dihafnium selenide (Hf2Se) [P63/mmc] by HSE -> volume 20.9 Å³ per atom